At the r2SCAN with spin–orbit coupling level, tetragonal FeCoGa2 (#123) shows an orbital moments (spins along c, Fe) of 0.051 μB and an orbital moments (spins along a, Fe) of 0.050 μB.